Calculated properties

tetragonal MoAuZn (#99) was studied in AM05, where its density of states within about 0.2 eV of the Fermi energy equals 0.588 states/eV per atom.

Within OFR2, orthorhombic Pt₃In₄ (#65) is found to have a density of states within about 0.2 eV of the Fermi energy of 0.253 states/eV per atom.

orthorhombic Ca₃Mn₂O₅ (#71) was studied in r2SCAN-L, where its density of states within about 0.2 eV of the Fermi energy equals 0.139 states/eV per atom, its electron spin polarization in an energy window around E_F equals -15.97 % and its maximum spin magnetic moment on a single atom equals 3.165 μ_B.

KNa2Hg3SbP (R3m) was studied in WC, where its density of states within about 0.2 eV of the Fermi energy equals 0.402 states/eV per atom.

Within r2SCAN-L, orthorhombic MoVC (#65) is found to have a density of states within about 0.2 eV of the Fermi energy of 0.746 states/eV per atom.

Within DFT (PBEsol), Ba2Cu2In (Immm) is found to have a density of states within about 0.2 eV of the Fermi energy of 0.658 states/eV per atom, a Voigt–Reuss–Hill shear modulus of 15.75 GPa, an aggregate Young's modulus Y (VRH) of 41.39 GPa, a direction-averaged Drude plasma frequency of 3.599 eV, a direction-averaged ρλ of 18.11 10⁻¹⁶ Ω m² and a Poisson's ratio ν_H in the Hill approximation of 0.314.

Y3TaN4 (Cmmm) was studied in optB88-vdW, where its density of states within about 0.2 eV of the Fermi energy equals 0.226 states/eV per atom.

tetragonal CaTe₂ (#140) was studied in DFT-LDA, where its density of states within about 0.2 eV of the Fermi energy equals 0.203 states/eV per atom.

CaAu4ZnIn (I-4m2) was studied in DFT-LDA, where its density of states within about 0.2 eV of the Fermi energy equals 0.361 states/eV per atom.

WRu3Si4 (R3) (on the lattice of WRu3Ge4) was studied in optB88-vdW, where its density of states within about 0.2 eV of the Fermi energy equals 0.696 states/eV per atom.

Within DFT (r2SCAN), orthorhombic Rh₂Ni₃ (#71) ((100)-plane biaxial strain: -1.5%, cell clamped out of plane) is found to have a density of states within about 0.2 eV of the Fermi energy of 0.964 states/eV per atom, an electron spin polarization in an energy window around E_F of -62.08 %, a maximum spin magnetic moment on a single atom of 0.941 μ_B, an energy relative to the unstrained structure of 9.728 meV/atom and an average in-plane stress (σ_xx + σ_yy)/2 (tensile > 0) of -8.919 GPa.

tetragonal Zr₄PtCu (#97) was studied in MS-PBEl, where its density of states within about 0.2 eV of the Fermi energy equals 1.082 states/eV per atom.

orthorhombic Ag₃CuNi₂Sn₂ (#38) was studied in HSEsol, where its density of states within about 0.2 eV of the Fermi energy equals 0.334 states/eV per atom.

orthorhombic HfTaMo₄ (#65) was studied in hybrid DFT (HSE06), where its density of states within about 0.2 eV of the Fermi energy equals 0.419 states/eV per atom.

Within hybrid DFT (HSE06), ReFeCo (P3m1) is found to have a density of states within about 0.2 eV of the Fermi energy of 0.484 states/eV per atom, an electron spin polarization in an energy window around E_F of -27.61 % and a maximum spin magnetic moment on a single atom of 3.387 μ_B.

cubic Fe₇Pd (#229) was studied in DFT (r2SCAN), where its density of states within about 0.2 eV of the Fermi energy equals 0.469 states/eV per atom, its electron spin polarization in an energy window around E_F equals -43.78 % and its maximum spin magnetic moment on a single atom equals 2.960 μ_B.

orthorhombic scandium digermanide (#63) (biaxial ε_∥ = +1%, (001) plane) was studied in HSE12s, where its density of states within about 0.2 eV of the Fermi energy equals 0.363 states/eV per atom, its energy relative to the unstrained structure equals 1.874 meV/atom and its average in-plane stress (σ_xx + σ_yy)/2 (tensile > 0) equals 1.626 GPa.

tetragonal MgAgCu₂ (#123) (lattice fixed to that of MgRhCu₂) was studied in WC, where its density of states within about 0.2 eV of the Fermi energy equals 0.293 states/eV per atom and its mean Fermi velocity ⟨v_F⟩ equals 10.03 10⁵ m/s.

Within DFT (PBEsol), tetragonal MgTa₂Ti (#123) is found to have a density of states within about 0.2 eV of the Fermi energy of 1.040 states/eV per atom, a mean Fermi velocity ⟨v_F⟩ of 2.612 10⁵ m/s, an elastic constant C11 of 239.2 GPa, an elastic constant C12 of 80.18 GPa, an elastic constant C13 of 73.16 GPa and an elastic constant C33 of 218.0 GPa.

tetragonal HfNb₂Pt (#131) (lattice fixed to that of TiNb₂Pt) was studied in MS1, where its density of states within about 0.2 eV of the Fermi energy equals 0.621 states/eV per atom.

Within DFT (PBEsol), trigonal BaLaAu₂Sn₂ (#164) is found to have a density of states within about 0.2 eV of the Fermi energy of 0.423 states/eV per atom, a Voigt–Reuss–Hill shear modulus of 29.24 GPa, an aggregate Young's modulus Y (VRH) of 74.71 GPa, an elastic constant C11 of 126.8 GPa, an elastic constant C12 of 37.79 GPa and an elastic constant C13 of 38.71 GPa.

Zn4Cu2Ga (I4/mmm) (on the lattice of Au4Cu2Ga) was studied in r2SCAN-L, where its density of states within about 0.2 eV of the Fermi energy equals 0.305 states/eV per atom.

Within rev-vdW-DF2, MoN (P63/mmc) (+1% uniaxial strain along [0001], other dimensions held) is found to have a density of states within about 0.2 eV of the Fermi energy of 0.391 states/eV per atom, an energy relative to the unstrained structure of 2.197 meV/atom and a uniaxial tensile stress (negative in compression) of 7.404 GPa.

tetragonal HfIr₂Cu (#139) was studied in TM, where its density of states within about 0.2 eV of the Fermi energy equals 0.767 states/eV per atom and its mean Fermi velocity ⟨v_F⟩ equals 3.832 10⁵ m/s.